Simulation summary

Compound, Symmetry, Case, Theory, Minimum plasma frequency over polarization directions [eV], Width of the transparency window above the lowest plasmon [eV], 633 nm reflectivity [%], −ε1/ε2 at 633 nm, CIELAB lightness, CIELAB a*
Al₂Pd, #225, "wavelength: 633, thickness: 10", DFT (PBE), 8.27, 0.00, 89, 4.23, 87, 6